First-principles data

the aqueous cleavage of the Si-N bond of Si(NH2)2(OH)-NHSiH3 (a cluster model of silicon nitride) by water (helped by NH3), 3 further explicit waters, etchant at 1 mol/L, associative path
functional: PBE0-D3(BJ)/SMD//B3LYP-D4
remark: this method missed its lab check; ωB97M-V's Si-N barriers are far below those from measured etch rates
ΔG‡(25 °C, largest rise from reactants or any earlier minimum): 50.9 kJ mol⁻¹
log10 k (Eyring, per bond, k in s⁻¹, 25 °C, 1 M etchant): 3.9

diamond-cubic germanium, Gd substitutional, with the pure elements as reservoirs
functional: HSE06
remark: an unsure finite-size correction; not converged with the cell's size; the guest's 4f shell is frozen; not checked against measurements
defect formation energy at the valence band maximum (q = +1): 1.61 eV
defect formation energy at the valence band maximum (q = 0): 1.65 eV

zinc-blende GaAs (F-43m), B on Ga's site next to interstitial H, charge -1, atom: As with 3 Ga at 2.41 to 2.42 Å, 2.2 Å from the defect
functional: r²SCAN
QTAIM atomic charge of As in the ground state: -0.58 e
defect-induced change in the Bader charge on arsenic: 0.09 e

4H-SiC (P63mc) with N on 2.78% of the Si sites (1.3×10²¹ cm⁻³), periodic array of neutral dopants, site beside 4 C (quasi-cubic), at the undoped r2SCAN lattice, site symmetry m, no spin-orbit coupling
functional: TASK on r2SCAN geometries
remark: not checked against measurements; another form is close in energy, and other methods may prefer it; the valence band edge is ill-defined
calculated mean energy of the majority-spin in-gap impurity band above the valence band maximum: 1.04 eV
calculated energy of the in-gap impurity band bottom in the majority-spin channel with respect to the valence band edge: 0.74 eV
calculated upper edge of the majority-spin impurity band in the gap, measured from the valence band maximum: 1.25 eV
occupancy of the majority-spin in-gap impurity band: 100 %
percentage nitrogen character of the dopant-induced in-gap band in the majority spin channel: 34 %
weight of the majority-spin in-gap impurity band on the neighbors of N: 33 %

gas-phase ion-pair formation e⁻ + PMe2Ph → PMe2⁺ + Ph⁻ + e⁻
functional: B2GP-PLYP-D3(BJ)//ωB97X-D3(BJ)
remark: not checked against measurements
thermodynamic energy threshold E_thr at 0 K: 10.45 eV

amorphous InGaZnO4 with a low mass density of 5.24 g cm⁻³, O atom (bonded to 1 In, 1 Ga and 1 Zn; to 1 In, 1 Ga and 2 Zn without the defect; 1.85 Å from the defect) at an O vacancy (charge +2; the missing O was bonded to 1 In and 3 Zn; nearest metals In at 2.2 Å, Zn at 2.3 Å, Zn at 2.4 Å, Zn at 2.5 Å and Ga at 3.6 Å)
functional: LAK on r2SCAN geometries
remark: such values missed their lab check; a learned potential made the glass; includes a lasting rearrangement of the glass
nuclear quadrupole coupling constant C_Q of ¹⁷O: 5.24 MHz

an interstitial N2 molecule in amorphous In-Zn oxide (In:Zn = 1:5), Fermi level at the conduction band minimum, against N2 gas
functional: HSE06 (relaxed in HSE06)
remark: a learned potential made the glass; not checked against measurements; without dispersion
site-to-site spread (1σ) in formation energy next to voids for charge state 0: 0.44 eV

single gas-phase pair of neutral Mg and Ru atoms, lowest electronic state found, relative to the separate atoms
functional: scalar-relativistic ωB97M-V
remark: not checked against measurements
pair potential V(r) at r = 0.5 Å: 1026.9 eV
pair potential V(r) at r = 0.6 Å: 574.8 eV
pair potential V(r) at r = 0.7 Å: 347.3 eV
pair potential V(r) at r = 0.8 Å: 220.7 eV
pair potential V(r) at r = 0.9 Å: 141.9 eV
pair potential V(r) at r = 1 Å: 90.95 eV

amorphous SiO2 surface with an OH density of 4.1 nm⁻², reaction O-H* + SiH(NMe2)3 → O-SiH(NMe2)2* + HNMe2 (first ligand exchange), 1.45 nm² cell
functional: r2SCAN+rVV10
remark: one patch of a glass that a learned potential made
ZPE contribution to the adsorption energy of the precursor state before reaction: 0.04 eV
zero-point energy correction to the reaction energy from the separated reactants to the separated products: -0.02 eV

gas-phase dissociation GePhCl3 → GePhCl2 + Cl
functional: PBE0-D3(BJ)//ωB97X-D3(BJ)
remark: not checked against measurements
BDE(0 K): 3.91 eV

dissociation of adsorbed Zn(C2H5) into adsorbed Zn and C2H5 on the Ru(0001) surface
functional: r2SCAN+rVV10//rev-vdW-DF2
remark: this method puts whole depositions too far uphill
reaction energy at infinite separation of the adsorbed species: -0.46 eV

the gas-phase dissociation CoF⁺ → Co + F⁺
functional: ωB97M-V//ωB97X-D3(BJ)
remark: not checked against measurements
dissociation energy (T = 0 K): 13.59 eV